Simulation summary

an isolated neutral Cd–Cs atom pair (lowest-energy spin-unrestricted solution found) was studied in scalar-relativistic r²SCAN, where its net number of unpaired spins at a separation of 1.5 Å equals 1, its net number of unpaired spins at a separation of 1.6 Å equals 1, its net number of unpaired spins at a separation of 1.8 Å equals 1, its net number of unpaired spins at a separation of 2 Å equals 1, its net number of unpaired spins at a separation of 2.2 Å equals 1 and its net number of unpaired spins at a separation of 2.4 Å equals 1.
Within r²SCAN on r²SCAN+rVV10 geometries, a C atom (bonded to H and 2 C; one of 5 alike) of intact adsorbed benzene on bare α-Al2O3(0001) (coverage 0.73 per nm²) is found to have a ground-state q<sub>Bader</sub>(C) of -0.12 e, a C Bader charge (core-hole state, incl. hole charge) of -1.22 e, a number of electrons gained by the adsorbate on core-hole formation from Bader analysis, which overestimates the charge transfer of 0.14 and a difference between the highest and lowest initial-state C 1s shifts of like atoms of 0.23 eV.
A15 Mo3Sn in Pm-3n (averaged over orientations, single crystal with fully diffuse surfaces) was studied in PBEsol + a Boltzmann size-effect model (remark: not checked against measurements; its bulk resistivity comes from a calculation that missed its lab check), where its resistivity of a 5 nm wide square wire at 295 K equals 35.7 μΩ·cm, its resistivity of a 10 nm wide square wire at 295 K equals 26.0 μΩ·cm, its resistivity of a 20 nm wide square wire at 295 K equals 21.3 μΩ·cm and its resistivity of a 50 nm wide square wire at 295 K equals 18.7 μΩ·cm.
Within r2SCAN, the nitrogen-on-oxygen substitutional defect in amorphous indium-gallium-zinc oxide (In:Ga:Zn molar ratio of 2:2:1) (O site, d(O–Ga) = 1.85, 1.86 Å and d(O–In) = 2.25 Å in the pristine structure, E<sub>F</sub> = E<sub>CBM</sub>, chemical potentials from ½N<sub>2</sub> and ½O<sub>2</sub>) (remark: a learned potential made the glass; not checked against measurements, and a related check on crystals missed; a single hole may be bound too weakly; one site in one model) is found to have a formation energy of the defect in the 0 charge state of 4.59 eV.
Within rev-vdW-DF2, HCl adsorbed on Mo(110) with an Cl precoverage of 5.3 nm⁻² (slab cell with a surface area of 1.12 nm²) (remark: an adsorbed state may be short-lived) is found to have a nearest-neighbour Cl_ads–Mo_surf distance of 2.63 Å and a d_Cl–H of the adsorbed species of 1.37 Å.
An F atom (bonded to Mo; F-Mo 1.83 Å; one of 2 alike) of intact adsorbed MoF6 on pristine copper (111) substrate (surface coverage 1.14 nm⁻²) was studied in r²SCAN ΔSCF on r²SCAN+rVV10 geometries (remark: not checked against measurements; a charge-transfer final state, so the main line may lie higher), where its F 1s core-electron binding energy shift (ΔCEBE) relative to F bound to Mo in an isolated MoF<sub>6</sub> molecule once the adsorbate-free substrate's work function is added equals -4.83 eV and its F 1s core-level shift minus its initial-state part, both relative to F bonded to Mo in gas-phase MoF<sub>6</sub> and with the adsorbate-free surface work function added equals -3.33 eV.
CF adsorbed on W(110) was studied in rev-vdW-DF2, where its nearest-neighbour C_ads–W_surf distance equals 2.09 Å and its d_C–F of the adsorbed species equals 1.37 Å.
Within scalar-relativistic ωB97M-V, an isolated neutral Mg–Te atom pair (lowest-energy electronic solution found, classical scattering integral over the repulsive part of the pair potential, energy as E<sub>CM</sub>) (remark: not checked against measurements) is found to have a MTCS at 100 eV of 3.83 Å², a MTCS at 300 eV of 2.29 Å² and a MTCS at 1000 eV of 1.16 Å².
Within r²SCAN+rVV10//rev-vdW-DF2, the reaction CHCHCHCCCHO* → CHCHCHCCCO* + H* on Ru(10-11) (remark: the same calculation in rev-vdW-DF2 missed its lab check) is found to have an activation barrier relative to the adsorbed reactant of 1.08 eV.
a shorted capacitor of tetragonal (P4mm) PbZr0.5Ti0.5O3 (001) between Cu(001) electrodes (17 cation planes thick, ending in (Zr,Ti)O2, ordered alloy, fcc Cu strained to fit the film, abrupt single-domain model) was studied in RPBE on r²SCAN+rVV10 geometries (remark: the same calculation in HSE06 missed its lab check; a band edge may be pinned at the Fermi level), where its n-type Schottky barrier with polarisation pointing away from the interface equals 1.20 eV, its n-type Schottky barrier with polarisation pointing towards the interface equals 0.19 eV, its hole injection barrier at the electrode from which the polarization points away equals 1.30 eV and its p-type Schottky barrier with polarisation pointing towards the interface equals 2.31 eV.
Within ωB97X-D3(BJ), gaseous CH2=C=CH2 (name: allene) is found to have a zero-point vibrational energy of 1.515 eV, a lowest vibrational frequency in the harmonic approximation of 378 cm^-1 and a highest ν<sub>harm</sub> of 3246 cm^-1.
Within optB86b-vdW, R-stacked bilayer H-MoTe<sub>2</sub> along the AbA BcB → AbA CaC sliding path (out-of-plane pressure of 8 GPa, stacking labeled bottom to top, anions in uppercase) (remark: not checked against measurements; sensitive to the choice of valence shells) is found to have a γ<sub>DW</sub> (shear, Frenkel-Kontorova) of 1.847 eV/nm, a tensile domain wall energy (Frenkel-Kontorova model) of 2.959 eV/nm and a width of a tensile stacking boundary according to the Frenkel-Kontorova model of 2.56 nm.
Within r2SCAN, TaBe<sub>12</sub> intermetallic in I4/mmm, No. 139 (geometry optimized at the r²SCAN level) is found to have a ⟨v<sub>F</sub>⟩ of 7.43 ×10⁵ m/s.
The initial uptake of dicarbonyl(methylcyclopentadienyl)(nitrosyl)molybdenum after the inhibitor (dimethylamino)trimethylsilane (100 Pa; a layer with a one-molecule gap in each cell wherever it stays) on bare W(110) versus amorphous Si3N4 with 4.3 NH2 and 4.3 NH per nm² (precursor at 10 Pa) was studied in transition-state theory on r²SCAN+rVV10 (no better than guessing on published processes) (remark: this method missed its lab check on sticking probabilities; first steps on ideal surfaces, not a film's selectivity; one patch of a glass that a learned potential made; the slab has a lower form; this approach missed its lab check on selectivity; uptake on W(110) may be too high), where its log10 of the relative uptake rate on W(110) versus Si<sub>3</sub>N<sub>4</sub> at 150 °C equals 11.4, its log10 of the relative uptake rate on W(110) versus Si<sub>3</sub>N<sub>4</sub> at 250 °C equals 10.3 and its log10 of the relative uptake rate on W(110) versus Si<sub>3</sub>N<sub>4</sub> at 350 °C equals 9.5.
SiMe3(NMe2) adsorbed on bare bixbyite Y2O3(111) (molecular adsorption, coverage 0.52 nm⁻²) was studied in HSE06-D3//r²SCAN+rVV10 (remark: not checked against measurements), where its ΔE<sub>ads</sub> (negative means binding) equals -1.56 eV.
nickel zinc germanide (Ni<sub>2</sub>ZnGe) in Fm-3m, No. 225 was studied in HSE06 (remark: not checked against measurements), where its ρ₀λ product (constant mean free path approximation) equals 7.19 ×10⁻¹⁶ Ω m².
Within r²SCAN with HSE06 band edges + a hydrogenic model with r²SCAN's band mass, a substitutional germanium impurity at the indium site (GeIn) in ZnInGaO<sub>4</sub> (indium gallium zinc oxide) in R3m, No. 160 (dopant-favourable growth limit, (Δμ_Ge, Δμ_In) = (0, -0.34) eV with respect to the elements) (remark: not checked against measurements) is found to have a formation energy in the 0 charge state with the Fermi level at the valence band maximum of 0.90 eV.
single Sb atom on freestanding monolayer 1H-MoSe<sub>2</sub> with an O_Se substitutional defect in the upper face (adsorption geometry, approach from the underside) was studied in r²SCAN+rVV10 (remark: this method missed its lab check), where its out-of-plane position relative to the sheet centre plane equals -4.67 Å.
Interstitial boron (B<sub>i</sub>) in ordered Hf<sub>0.5</sub>Zr<sub>0.5</sub>O<sub>2</sub> in Pc, No. 7 (ordered alloy, at the energy minimum of the migration path) was studied in HSE06 (remark: a rival form or path lies close; not checked against measurements), where its minimum eigenvalue of the elastic dipole tensor P(q = +3), electron chemical potential at the VBM (positive for a defect that expands the host) equals 1.6 eV, its elastic dipole tensor, middle principal component, q = +3, E<sub>F</sub> at VBM, positive if the defect expands the lattice equals 13.7 eV and its highest principal component of the elastic dipole tensor, P<sub>max</sub> (charge state +3, Fermi level at the valence band maximum, positive for expansion of the host) equals 20.9 eV.
Within rev-vdW-DF2, NH on Se's site in free-standing monolayer 1T-PtSe2 (remark: a lower bound, as the guest's own compounds aren't counted; not checked against measurements) is found to have a neutral formation energy, Pt-rich, with N from N<sub>2</sub> gas and H from H<sub>2</sub> gas of 0.80 eV and a neutral formation energy, Se-rich, with N from N<sub>2</sub> gas and H from H<sub>2</sub> gas of 1.24 eV.
the gas-phase dissociative electron attachment e⁻ + Ru(chd)(CO)2 → Ru(CO)2⁻ + chd (chd: 1,3-cyclohexadiene) was studied in r²SCAN-D4//ωB97X-D3(BJ) (remark: not checked against measurements), where its 0 K thermochemical limit for the reaction equals 1.32 eV.
Within r²SCAN+rVV10, a substitutional tantalum impurity at the indium site (TaIn) in indium(III) antimonide-I is found to have a net atomic charge of Ta from Bader analysis, defect charge state +2 of 1.19 e, a net atomic charge of Ta from Bader analysis, defect charge state +1 of 1.12 e and a net atomic charge of Ta from Bader analysis, defect charge state 0 of 1.02 e.
Al–H bond scission on electron attachment to gas-phase AlH giving Al⁻ and neutral H was studied in r²SCAN-D4//ωB97X-D3(BJ) (remark: not checked against measurements), where its 0 K thermochemical limit for the reaction equals 2.32 eV.
Within RPBE + defect scattering theory, a substitutional carbon impurity at the silicon site (CSi) in ScSi (scandium monosilicide) in Cmcm, No. 63 (remark: not checked against measurements) is found to have an orientationally averaged specific residual resistivity (dilute limit) of 10.2 μΩ cm per at.%.